Calculated properties

Compound  Space group  Case  Method  Remark  Result
cubic copper (Cu)  Fm-3m  substitutional Ti-F pair (both on Cu sites), 108 atoms in the defect-free supercell  PBEsol on rescaled r²SCAN geometries  not checked against measurements; only an order of magnitude, with no vibrational entropy  base-10 logarithm of the mass-action constant for pair formation at 100 °C (dilute solution, concentrations per host atom) 10.4; base-10 logarithm of the mass-action constant for pair formation at 400 °C (dilute solution, concentrations per host atom) 5.7
SiH3N(CH3)2 adsorbed on Si-terminated IrSi(011) (axes b < a < c) precovered with 3.8 N(CH3)2 per nm²  -  in-plane cell area 1.57 nm²  RPBE//rev-vdW-DF2  the same calculation in rev-vdW-DF2 missed its lab check on clean surfaces; the layer rearranges into a higher form than its reference, and a lower one may exist; it may split as it lands; a pose with a barely broken bond is lower; an adsorbed state may be short-lived  E_ads − E_ads(clean surface), positive if weaker 2.02 eV
amorphous SiO2 with 4.1 OH per nm²  -  band of the antisymmetric C-H stretch of CH3 bonded to N (the highest in wavenumber of 3 such; one mode per cell) at the reacting site before the step O-H* + (O)2Hf(NEtMe)2* → (O)3Hf(NEtMe)* + HNEtMe (earlier: Hf(NEtMe)4 binds at O-H and loses NEtMe as HNEtMe, then the grafted group loses NEtMe as HNEtMe to another O-H), 1.5 nm² cell  DFT (PBEsol)  not checked against measurements; one small patch, and a learned potential made the glass; rough, from few k-points  IR band intensity per simulation cell (sum over both field directions parallel to the surface) 25 km/mol
cubic molybdenum (Mo)  Im-3m  interstitial-interstitial C–O complex, 108 atoms in the defect-free supercell  RPBE on rescaled r²SCAN geometries  not checked against measurements; the interaction reaches far, so further shells and periodic images may matter  E_bind for the most energetically favourable geometry found (positive if bound) 0.428 eV
surface reaction CH3CH* → CH3* + CH* on η2 CuAl(001) (Al/Cu termination, b < c < a setting)  -  -  r²SCAN+rVV10//rev-vdW-DF2  not checked against measurements  reaction energy at infinite separation of the adsorbed species -0.22 eV
amorphous In-Ga-Zn-O (In:Ga:Zn = 3:2:1)  -  H atom (of a hydroxyl; nearest O at 0.969 and 2.05 Å; its O has Zn at 2.03 Å (which has 4 O), In at 2.23 Å (5 O), In at 2.24 Å (6 O)) at interstitial H (charge +1; as a hydroxyl; nearest metals Zn at 2.3 Å, In at 2.4 Å, In at 2.6 Å, In at 2.7 Å and In at 3.5 Å)  HSE06 on r²SCAN geometries  such values missed their lab check, which had only other elements; a learned potential made the glass  nuclear quadrupole coupling constant C_Q of ²H 0.287 MHz; EFG tensor asymmetry 0.02
interstitial O atom in the vicinity of the a-HfO2/a-In2O3 interface  -  in amorphous HfO2, 2.5 Å away from interface 1, relaxed coordination 2 × Hf + 1 × O in charge state +2 and 3 × Hf in charge state -2  HSE06 hybrid DFT  one site in one model; a metastable level; includes a wider rearrangement of the stack; the defect moves or rebonds away from this site; not converged with the cell's size; its depth differs with its charge; this method missed its lab check  (-1/-2) charge transition level above the a-In2O3 VBM 0.13 eV; thermodynamic transition level (-1/-2), energy below the conduction band minimum of amorphous In2O3 1.90 eV; (-1/-2) charge transition level above the a-HfO2 VBM 0.41 eV; thermodynamic transition level (-1/-2), energy below the conduction band minimum of amorphous HfO2 5.14 eV
zinc-blende InSb  F-43m  Er on In's site  DD-RSH-CAM  this method missed its lab check  single stable charge state of the dopant 0.00 e
hydroxylated m-ZrO2(-111) with 4.5 bridging OH per nm²  -  reaction O-H* + (O)2Zr(NEtMe)2* → (O)3Zr(NEtMe)* + HNEtMe (later ligand exchange; following O-H* + Zr(NEtMe)4 → O-Zr(NEtMe)3* + HNEtMe and then O-H* + O-Zr(NEtMe)3* → (O)2Zr(NEtMe)2* + HNEtMe; the grafted Zr is bonded to four O of the surface), in-plane supercell area of 1.33 nm²  RPBE//r²SCAN+rVV10  r2SCAN+rVV10 missed its lab check on barriers; may be largely strain  energy barrier from an intermediate 0.74 eV; activation barrier for the reverse reaction, starting from the adsorbed products 0.57 eV
ceria (cerium dioxide)  -  Rh(Ce) center  DD-RSH-CAM  less sure for a partly filled d or f shell; r2SCAN misplaces the host's 4f levels; an unsure finite-size correction  (7+/6+) transition level above the valence band 0.95 eV; (7+/6+) transition level below the conduction band 4.19 eV
dissociation of adsorbed HCO into adsorbed CO and H on the Al/Ru-terminated RuAl(110) surface  -  -  harmonic transition-state theory on optB88-vdW//rev-vdW-DF2  the same calculation in rev-vdW-DF2 missed its lab check on barriers  decadic logarithm of the forward rate coefficient in s⁻¹ at 200 °C 8.3; decadic logarithm of the forward rate coefficient in s⁻¹ at 300 °C 9.2; decadic logarithm of the forward rate coefficient in s⁻¹ at 400 °C 9.8; log10 of the reverse rate constant in s⁻¹ at 300 °C, per site at unit coverages -0.4
β-Ga2O3 (C2/m) with 8.33% Mn occupancy of the Ga sublattice (N_Mn = 3.2×10²¹ cm⁻³)  -  ordered neutral dopants, site coordinated by 6 O, undoped-host r2SCAN lattice, site symmetry Cs  r2SCAN meta-GGA  not checked against measurements; another form is close in energy, and other methods may prefer it  mean normal strain (εxx + εyy + εzz)/3 on freeing the cell 0.126 %; Δa/a₀ on relaxing the cell -0.813 %; Δb/b₀ on relaxing the cell 0.754 %; relaxed-cell strain normal to the ab plane 0.437 %; solute lattice expansion coefficient (linear strain per solute number density) 0.40 Å³; calculated band gap change due to dopant-induced lattice strain alone -0.026 eV
amorphous In-Ga-Zn-O (In:Ga:Zn = 1:3:6)  -  O atom (bonded to 2 Ga and 2 Zn; 2.96 Å from the defect) at interstitial H (charge +1; as a hydroxyl; nearest metals Zn at 2.3 Å, Zn at 2.4 Å, Zn at 2.5 Å, Ga at 2.8 Å and Zn at 2.8 Å)  LAK on r²SCAN geometries  such values missed their lab check; a learned potential made the glass  oxygen-17 quadrupolar coupling C_Q -2.26 MHz
a Ga vacancy with added 2 H near the interface of Al2SiO5 on GaN(0001)  -  3.5 Å into the GaN from interface 1, the Ga face, (0001), of GaN against Al2SiO5  HSE06 hybrid DFT  one site in one model; a metastable level; includes a wider rearrangement of the stack; an unsure charge correction; this method missed its lab check  defect transition level (+3/+2) above EV of GaN 1.72 eV
diamond(100)(2×1) with each dimer atom capped by one H  -  etch step (*C)2(*CH)CH + Cl(g) → (*C)2(*CH)C• + HCl(g) (Cl• taking H), surface area of 1.01 nm² per cell  HSE06-D3(BJ)//r²SCAN+rVV10 with a CCSD(T) cluster correction  this method missed its lab check on barriers; no saddle was found; semilocal DFT tends to lower or remove radicals' barriers; the gas has taken charge in one state, which semilocal DFT tends to put too low  forward activation barrier starting from the adsorbed reactant 0.67 eV
pristine Rh(111)  -  surface Rh atom (bonded to 9 Rh, and to C of the adsorbate; 0.1 Å above the adsorbate-free surface's top heavy atom) beside the adsorbed product of the step Me* → CH2* + H* (earlier: Me is adsorbed alone), adsorption density 1.01 nm⁻²  r²SCAN ΔSCF on r²SCAN+rVV10 geometries  the product may have lower forms  Rh 3d5/2 core-level binding energy relative to EF (calibrated against one experimental peak) 307.11 eV; Rh 3d5/2 core-level shift with respect to the substrate line -0.11 eV; initial-state Rh 3d5/2 chemical shift referenced to the substrate signal -0.27 eV; ΔBE_final(Rh 3d5/2) vs. substrate peak 0.16 eV